DFT results

At the DFT-r2SCAN level, C3Ga3Hf2Ta4 [C2/c] shows a mean Bader basin volume (Hf) of 13.2 Å³, a mean Bader basin volume (Ta) of 14.0 Å³, a mean Bader basin volume (Ga) of 19.7 Å³ and a mean Bader basin volume (C) of 11.7 Å³.

At the DFT-r2SCAN level, Ba2Cu5S6Y [C2/m] shows a mean Bader basin volume (Ba) of 25.4 Å³, a mean Bader basin volume (Y) of 14.2 Å³, a mean Bader basin volume (Cu) of 13.2 Å³ and a mean Bader basin volume (S) of 25.2 Å³.

According to DFT-r2SCAN, CrGeTa [Pnma] has a mean Bader basin volume (Ta) of 15.8 Å³, a mean Bader basin volume (Cr) of 11.8 Å³ and a mean Bader basin volume (Ge) of 18.1 Å³.

At the DFT-r2SCAN level, AgF5Ti [C2/c] shows a mean Bader basin volume (Ag) of 20.2 Å³, a mean Bader basin volume (Ti) of 6.6 Å³ and a mean Bader basin volume (F) of 15.5 Å³.

At the DFT-r2SCAN level, AlF6Y [Fm-3m] shows a mean Bader basin volume (Y) of 12.5 Å³, a mean Bader basin volume (Al) of 3.0 Å³ and a mean Bader basin volume (F) of 16.3 Å³.

According to r²SCAN+U, CoMnPtO6 [P-31c] has a mean Bader basin volume (Co) of 6.8 Å³, a mean Bader basin volume (Mn) of 7.1 Å³, a mean Bader basin volume (Pt) of 11.3 Å³ and a mean Bader basin volume (O) of 10.0 Å³.

At the r²SCAN+U level, Ba3CeFe2O8 [P-3m1] shows a mean Bader basin volume (Ba) of 24.8 Å³, a mean Bader basin volume (Ce) of 14.9 Å³, a mean Bader basin volume (Fe) of 9.7 Å³ and a mean Bader basin volume (O) of 16.1 Å³.

At the DFT-r2SCAN level, CaIn3Rh4 [P4/mmm] shows a mean Bader basin volume (Ca) of 11.2 Å³, a mean Bader basin volume (Rh) of 19.3 Å³ and a mean Bader basin volume (In) of 15.8 Å³.

At the DFT-r2SCAN level, Ba2MgAg4Sn3 [P-4m2] shows a mean Bader basin volume (Ba) of 28.2 Å³, a mean Bader basin volume (Mg) of 9.7 Å³, a mean Bader basin volume (Ag) of 27.5 Å³ and a mean Bader basin volume (Sn) of 29.9 Å³.

At the DFT-r2SCAN level, CsKO4Sb2 [C2] shows a mean Bader basin volume (Cs) of 35.9 Å³, a mean Bader basin volume (K) of 22.9 Å³, a mean Bader basin volume (Sb) of 26.3 Å³ and a mean Bader basin volume (O) of 17.3 Å³.

According to DFT-r2SCAN, NbNi6Zn [P4/mmm] has a mean Bader basin volume (Nb) of 12.0 Å³, a mean Bader basin volume (Ni) of 11.5 Å³ and a mean Bader basin volume (Zn) of 10.6 Å³.

According to DFT-r2SCAN, AcIO6Zn [P312] has a mean Bader basin volume (Zn) of 8.9 Å³, a mean Bader basin volume (Ac) of 22.8 Å³, a mean Bader basin volume (I) of 8.4 Å³ and a mean Bader basin volume (O) of 14.8 Å³.

At the DFT-r2SCAN level, Ba5Ga2In3Sn [P-6m2] shows a mean Bader basin volume (Ba) of 31.8 Å³, a mean Bader basin volume (In) of 29.2 Å³, a mean Bader basin volume (Ga) of 33.5 Å³ and a mean Bader basin volume (Sn) of 64.3 Å³.

At the r²SCAN+rVV10 level, AsSe6Sn4 [Cc] shows a mean Bader basin volume (Sn) of 25.3 Å³, a mean Bader basin volume (As) of 21.6 Å³ and a mean Bader basin volume (Se) of 31.3 Å³.

According to DFT-r2SCAN, In2PaTaO8 [Cmmm] has a mean Bader basin volume (In) of 11.7 Å³, a mean Bader basin volume (Pa) of 15.9 Å³, a mean Bader basin volume (Ta) of 9.1 Å³ and a mean Bader basin volume (O) of 13.8 Å³.

According to r²SCAN+U, CuMg2O6W [P2_1/c] has a mean Bader basin volume (Cu) of 10.1 Å³, a mean Bader basin volume (Mg) of 4.8 Å³, a mean Bader basin volume (W) of 8.4 Å³ and a mean Bader basin volume (O) of 12.9 Å³.

At the r²SCAN+rVV10 level, Al3H7S [P3m1] shows a mean Bader basin volume (Al) of 4.6 Å³, a mean Bader basin volume (H) of 11.9 Å³ and a mean Bader basin volume (S) of 34.8 Å³.

According to DFT-r2SCAN, CaOs2P2 [I4/mmm] has a mean Bader basin volume (Ca) of 12.4 Å³, a mean Bader basin volume (Os) of 18.6 Å³ and a mean Bader basin volume (P) of 15.8 Å³.

According to DFT-r2SCAN, GaRhV [P-62m] has a mean Bader basin volume (V) of 10.4 Å³, a mean Bader basin volume (Rh) of 17.8 Å³ and a mean Bader basin volume (Ga) of 13.5 Å³.

According to r²SCAN+rVV10, K3PaS6Sr2 [C2/m] has a mean Bader basin volume (K) of 21.5 Å³, a mean Bader basin volume (Sr) of 18.9 Å³, a mean Bader basin volume (Pa) of 18.9 Å³ and a mean Bader basin volume (S) of 35.6 Å³.

According to r²SCAN+rVV10, K2Se5 (dipotassium pentaselenide) [P2_12_12_1] has a mean Bader basin volume (K) of 21.6 Å³ and a mean Bader basin volume (Se) of 32.0 Å³.

At the DFT-r2SCAN level, EuF7Hf [P2_1] shows a mean Bader basin volume (Eu) of 14.3 Å³, a mean Bader basin volume (Hf) of 9.8 Å³ and a mean Bader basin volume (F) of 15.9 Å³.

At the DFT-r2SCAN level, MgTiNi2 [P4/mmm] shows a mean Bader basin volume (Mg) of 5.8 Å³, a mean Bader basin volume (Ti) of 9.6 Å³ and a mean Bader basin volume (Ni) of 19.9 Å³.

According to r²SCAN+U, F5NaOPuRb2 [I4mm] has a mean Bader basin volume (Rb) of 26.2 Å³, a mean Bader basin volume (Na) of 7.8 Å³, a mean Bader basin volume (Pu) of 16.5 Å³, a mean Bader basin volume (O) of 18.3 Å³ and a mean Bader basin volume (F) of 16.7 Å³.